{"formula": "Ti3C2O", "sg": "No. 12", "xc": "r2SCAN", "absorptive part of the interband relative permittivity at 0.5 eV": 51, "absorptive part of the interband relative permittivity at 0.75 eV": 32, "absorptive part of the interband relative permittivity at 1 eV": 26, "absorptive part of the interband relative permittivity at 1.25 eV": 16, "absorptive part of the interband relative permittivity at 1.5 eV": 9.3, "absorptive part of the interband relative permittivity at 2 eV": 5.7}
{"formula": "Nb3V(PO4)6", "sg": "No. 1", "xc": "r2SCAN+U", "elastic modulus c44 [GPa]": 51.5, "elastic modulus c55 [GPa]": 51.7, "elastic modulus c66 [GPa]": 54.8, "elastic modulus c14 [GPa]": -14.3, "elastic modulus c15 [GPa]": -1.9, "elastic modulus c16 [GPa]": -1.1}
{"formula": "C19H13IN2O2", "sg": "No. 4", "xc": "r2SCAN+rVV10", "atomic volume [Å³ per atom]": 10.4}
{"formula": "C10H4N4S2", "sg": "No. 14", "xc": "r2SCAN+rVV10", "energy above the ground-state hull [meV atom⁻¹]": 241, "cohesive energy [eV atom⁻¹]": 5.47, "density ρ [g/cc]": 1.80}